First-principles data

amorphous oxide with a metal composition of In:Ga:Zn = 4:1:1, Ga atom (bonded to 4 O; 3.56 Å from the defect) at an O vacancy holding one H (charge +1; as H on metal; the missing O was bonded to 2 In, 1 Ga and 1 Zn; nearest metals Ga at 1.6 Å, Zn at 2.1 Å, In at 2.4 Å, In at 2.5 Å and Ga at 3.2 Å) | HSE06 on r²SCAN geometries (remark: such values missed their lab check; a learned potential made the glass) | C_Q(⁷¹Ga) 12.3 MHz
In-Ga-O in the amorphous phase (In:Ga at. ratio 1:5), Ga atom (bonded to 6 O; to 5 O without the defect; 3.27 Å from the defect) at an O vacancy holding one H (charge -1; as H on metal; the missing O was bonded to 3 Ga; nearest metals Ga at 1.9 Å, Ga at 2.1 Å, Ga at 2.2 Å, Ga at 3.2 Å and Ga at 3.3 Å) | HSE06 on r²SCAN geometries (remark: such values missed their lab check; a learned potential made the glass; metals trap two of the electrons, and in HSE06 such forms are almost never as stable as charge +1) | C_Q(⁷¹Ga) -15.0 MHz
amorphous Ga-Zn oxide (Ga:Zn = 1:2), Ga atom (bonded to 4 O at 1.79 to 1.89 Å), defect-free, quenched sample 6 | LAK on r²SCAN geometries (remark: such values missed their lab check; a learned potential made the glass; the sign means little, as η is near 1) | C_Q(⁷¹Ga) -18.3 MHz
amorphous Ga-Zn oxide (Ga:Zn = 5:1), Ga atom (bonded to 4 O at 1.80 to 1.89 Å) (the 3rd highest in coupling of 3 such), defect-free, quenched sample 7 | LAK on r²SCAN geometries (remark: such values missed their lab check; a learned potential made the glass) | C_Q(⁷¹Ga) -16.4 MHz
In-Ga-O in the amorphous phase (In:Ga at. ratio 1:2), Ga atom (neighbours O at 1.83, 1.83 and 1.84 Å; H at 1.68 Å; nearest metal Ga at 3.00 Å; 1.68 Å from the defect) at an O vacancy holding two H (charge +2; as one H on metal and a hydroxyl; the missing O was bonded to 3 Ga; nearest metals Ga at 2.0 Å, Ga at 2.1 Å, Ga at 2.3 Å, Ga at 2.8 Å and Ga at 3.1 Å) | DFT (r2SCAN) (remark: such values missed their lab check; a learned potential made the glass) | C_Q(⁷¹Ga) -12.5 MHz | ηQ 0.79
amorphous oxide with a metal composition of In:Ga:Zn = 2:3:1, Ga atom (bonded to 4 O; 2.57 Å from the defect) at an O vacancy holding two H (charge +2; as one H on metal and a hydroxyl; the missing O was bonded to 2 In and 1 Ga; nearest metals Ga at 1.8 Å, In at 2.1 Å, In at 2.5 Å, Ga at 2.9 Å and Zn at 3.1 Å) | HSE06 on r²SCAN geometries (remark: such values missed their lab check; a learned potential made the glass) | C_Q(⁷¹Ga) -11.3 MHz
amorphous oxide with a metal composition of In:Ga:Zn = 1:3:6, Ga atom (bonded to 4 O at 1.85 to 1.92 Å), pristine, quenched model 6 | LAK on r²SCAN geometries (remark: such values missed their lab check; a learned potential made the glass) | C_Q(⁷¹Ga) 21.9 MHz
Ga-Zn-O in the amorphous phase (Ga:Zn at. ratio 1:5), Ga atom (bonded to 4 O at 1.83 to 1.88 Å), pristine, quenched model 5 | r²SCAN with semicore states (remark: such values missed their lab check; a learned potential made the glass; the sign means little, as η is near 1) | C_Q(⁷¹Ga) -9.3 MHz
amorphous oxide with a metal composition of In:Ga:Zn = 1:4:1, Ga atom (bonded to 5 O at 1.86 to 2.09 Å), pristine, quenched model 6 | r²SCAN with semicore states (remark: such values missed their lab check; a learned potential made the glass) | C_Q(⁷¹Ga) 21.2 MHz
In-Ga-O in the amorphous phase (In:Ga at. ratio 3:1), Ga atom (bonded to 4 O; 3.52 Å from the defect) at interstitial H (charge +1; as a hydroxyl; nearest metals In at 2.5 Å, In at 2.7 Å, In at 2.9 Å, In at 3.0 Å and In at 3.1 Å) | HSE06 on r²SCAN geometries (remark: such values missed their lab check; a learned potential made the glass) | C_Q(⁷¹Ga) -25.4 MHz
amorphous oxide with a metal composition of In:Ga:Zn = 3:2:1, Ga atom (bonded to 4 O; 3.42 Å from the defect) at an O vacancy holding two H (charge 0; as two H on metals; the missing O was bonded to 1 In, 1 Ga and 1 Zn; nearest metals Ga at 1.8 Å, Zn at 1.9 Å, In at 2.2 Å, Ga at 3.2 Å and Ga at 3.5 Å) | DFT (r2SCAN) (remark: such values missed their lab check; a learned potential made the glass) | C_Q(⁷¹Ga) 19.5 MHz | ηQ 0.17
In-Ga-O in the amorphous phase (In:Ga at. ratio 1:1), Ga atom (bonded to 4 O at 1.81 to 1.93 Å), pristine, quenched model 5 | r²SCAN with semicore states (remark: such values missed their lab check; a learned potential made the glass) | C_Q(⁷¹Ga) -29.8 MHz